| formula | space group | method | remark | calculated VBM–CBM gap [eV] | experiment |
|---|---|---|---|---|---|
| Si2Se | Cmcm | an optimally tuned hybrid with spin-orbit coupling | - | 0.90 | - |
| P4S3 | Pnma | DD-r2SCANH | - | 3.88 | - |
| TiRb2TeO6 | Fm-3m | r2SCAN+rVV10 | - | 1.70 | - |
| ordered Hg0.5Zn0.5Se0.5S0.5 | R3m | G0W0 with spin-orbit coupling | - | 0.55 | - |
| SiTe | Cmc21 | hybrid DFT (HSE06) | - | 0.98 | SiTe (amorphous): optical gap 1.24 eV (mobility edge to mobility edge transition, pump-probe reflectivity) |
| rhombohedral SmOF | - | hybrid DFT (HSE06) | 4f levels left out | 6.24 | - |
| HfSr4O6 | R-3c | hybrid DFT (HSE06) | - | 5.37 | - |
| Al5As3S3 | Cm | G0W0 with spin-orbit coupling | - | 2.84 | - |
| AlSb | - | DD-r2SCANH with spin-orbit coupling | - | 1.69 | band gap 1.6 eV (zincblende, 0 K) |
| In3AsS6 | P-1 | DD-r2SCANH with spin-orbit coupling | - | 1.55 | - |
| Al3CuAs2Te2 | P-4m2 | r2SCAN+rVV10 | - | 1.02 | - |
| Al2ZnGeN4 | Pmn21 | hybrid DFT (HSE06) | - | 4.47 | - |
| AuLaCa2F8 | I4/mmm | hybrid DFT (HSE06) | - | 3.76 | - |
| Pr5Si4 | P41212 | DFT (r2SCAN) | 4f levels left out | 0.00 | - |
| ZrCa6Se8 | Fm-3m | DFT (r2SCAN) | - | 2.04 | - |
| Sn2BiYO7 | Imma | hybrid DFT (HSE06) | - | 4.19 | - |
| galena (PbS) | - | hybrid DFT (HSE06) | - | 0.86 | band gap 0.41 eV (cubic, 298 K) |
| andalusite (Al2SiO5) | - | hybrid DFT (HSE06) | - | 6.85 | band gap 9.2 eV (andalusite, 300 K, normal-incidence specular reflectance) |
| Zr3SiO8 | I-42m | hybrid DFT (HSE06) | - | 5.67 | - |
| Ga4GeSb2Te | I-42m | HSE06 with spin-orbit coupling | - | 0.69 | - |
| Ta2Ca4O9 | P-3c1 | r2SCAN+rVV10 | - | 5.06 | - |
| TiCrLiO4 | P4322 | r2SCAN+U | - | 2.56 | - |
| ZnAl4As4Se | R3m | G0W0 with spin-orbit coupling | - | 2.37 | - |
| stannite-type CdCu2SiTe4 | - | DD-RSH-CAM with spin-orbit coupling | - | 1.25 | - |